Calculated properties

Calculations on an As atom occupying a Te lattice site in 2H-tungsten ditelluride (1 in every 16 substituted) with PET-OMAD-S (machine-learned potential) (remark: doubtful: it includes the strain energy of another functional's geometry) yield a substitution energy of 0.35 eV.
Calculations on a Mn atom occupying a Ta lattice site in Cr₂Ta [Fd3̄m] (1 in every 8 substituted) with PET-OMat-S (machine-learned potential) yield a substitution energy of 1.20 eV.
With r2SCAN+rVV10, we obtain for a Sn atom occupying an In lattice site in indium arsenate (InAsO₄) [Cmcm] (1 in every 8 substituted) a substitution energy of 1.44 eV.
With r2SCAN, we obtain for Co substituting for In in In2Si2O7 [C2/m] (1 in 6) a substitution energy of 2.62 eV.
Calculations on a C atom occupying a S lattice site in CuS₂Se₃Y₆ [C2/m] (1 in every 8 substituted) with r2SCAN yield a substitution energy of 3.37 eV.
Calculations on W substituting for Hf in HfZr2Ru3 [P4/mmm] (1 in 4) with r2SCAN-L (remark: doubtful: it includes the strain energy of another functional's geometry) yield a substitution energy of 2.63 eV.
With r2SCAN, we obtain for a Zn atom occupying a Ti lattice site (3-fold site) in C₅Ti₈ [R3̄m] (1 in every 16 substituted) a substitution energy of 2.05 eV.
Calculations on a Pb atom occupying an In lattice site in Ca₂InPd [P4/mmm] (1 in every 8 substituted) with r2SCAN yield a substitution energy of -0.23 eV.
With SCAN+rVV10, we obtain for a Hg atom occupying a Ga lattice site (4-fold site) in Ga₃La₂Pd₄Si [C222] (1 in every 9 substituted) (remark: doubtful: it includes the strain energy of another functional's geometry) a substitution energy of 1.15 eV.
With r2SCAN, we obtain for Sn substituting for Ga (next to 1 P and 3 Sb) in Ga8P3As2Sb3 [P3m1] (1 in 24) a substitution energy of 1.53 eV.
Calculations on an Al atom occupying a Zn lattice site (6-fold site) in SrZn₅ [P6/mmm] (1 in every 30 substituted) with HSE06 yield a substitution energy of 0.05 eV.
With PBEsol, we obtain for a Sn atom occupying a Si lattice site in Li₄Pt₃Si [R32] (1 in every 4 substituted) a substitution energy of 1.50 eV.
Calculations on a Br atom occupying a Se lattice site in InPd₅Se [P4/mmm] (1 in every 4 substituted) with PBEsol yield a substitution energy of 1.64 eV.
Calculations on Zr substituting for Ti in Ti6Al2N [Fm-3m] (1 in 24) with PBEsol yield a substitution energy of 0.22 eV.
With PBEsol, we obtain for Co substituting for Pt in Nb2PtSi2 [C2/m] (1 in 6) a substitution energy of 0.18 eV.
With PBEsol, we obtain for Ag substituting for Ni in YRh2NiB [P2/m] (1 in 6) a substitution energy of 1.24 eV.